α-cristobalite SiO₂(101), θ(F) = 4.9 nm⁻², ligand transfer F* + Hhfac → hfac* + HF, which hands hfac to a top Si atom (originally bonded to 3 O and 1 F), simulation cell with a 1.63 nm² cross-section parallel to the surface; r²SCAN+rVV10; Bader charge on the reacting Si atom in the transition state: 3.37 e; Bader charge on the reacting F atom in the transition state: -0.80 e; Bader charge on the reacting H atom in the transition state: 0.71 e